According to PBEsol, the (11-20) surface of MgSiN2 (space group P3m1) (film thickness 7.7 Å) has a surface energy γ of 1.04 J/m2.

According to LDA, a neutral Te vacancy (next to 1 Cd and 3 Hg) in Cd3HgSe2Te2 (space group P3m1) (32-atom cell) has a theoretical HOMO-LUMO energy gap ΔEHL of 0.032 eV.